First-principles data

Task: estimate the r2SCAN result for GaZnBa (P6$_{3}$/mmc).
Answer: formation energy from the elements -0.37 eV per atom

Q: What does PET-MAD-S 1.6 (machine-learned potential) give for a substitutional vanadium impurity at the Mo site in tetragonal MoGe$_{2}$ (1 of 9 replaced)?
A: The substitution energy E$_{sub}$ is 0.16 eV.

Task: estimate the r2SCAN result for a (0001)-oriented Lu$_{2}$O$_{3}$ surface (R$\bar{3}$c) (9.8 Å thin film).
Answer: valence band maximum below the vacuum level 3.43 eV

Q: What does r2SCAN give for Al$_{2}$CuMo$_{5}$ (P$\bar{4}$m2)?
A: The density of states within about 0.4 eV of the Fermi energy is 0.580 states/eV per atom.

Q: What does r2SCAN+rVV10 give for a (100)-oriented ZnNiRhHf surface (I$\bar{4}$m2) (4.0 Å thin film)?
A: The density of states within about 0.2 eV of the Fermi energy is 0.649 states/eV per atom.

Task: estimate the PBEsol result for Y2FeRu3As2P2 (C2).
Answer: average volume per atom 15.7 Å3/atom

Q: What does PBEsol give for Ag$_{2}$ZnMg$_{3}$F$_{10}$ (Cm)?
A: The v$_{t}$ (polycrystal) is 2.332 km s⁻¹ and the Debye temperature Θ$_{D}$ from the average sound velocity is 335.5 K.

Task: estimate the HSE06 result for a (101)-oriented Zn$_{2}$CuY$_{3}$ surface (P4/mmm) (9.9 Å thin film) (remark: doubtful: it includes the strain energy of another functional's geometry).
Answer: surface energy per unit area 1.35 J/m²

Q: What does r2SCAN+rVV10 give for a neutral N vacancy (site 8 of 8) in Sc4InGa3N8 (P3m1) (48-atom cell, from the pure elements)?
A: The formation energy E$_{f}$ is 3.56 eV.

Q: What does rMS-RPBEl give for a (001)-oriented In$_{2}$RhBa surface (Cmcm) (16.0 Å thin film)?
A: The density of states within about 0.2 eV of the Fermi energy is 0.593 states/eV per atom.

Task: estimate the r2SCAN result for a (001)-oriented AgAu surface (Imma) (10.1 Å thin film).
Answer: surface energy per unit area 1.03 J/m²

Q: What does SOGGA give for a substitutional Si impurity at the As site (Si$_\text{As}$) (next to 1 Al and 3 Ga) in Al$_{2}$Ga$_{2}$N$_{3}$As (P1) (1 of 4 replaced)?
A: The density of states within about 0.4 eV of the Fermi energy is 0.050 states/eV per atom.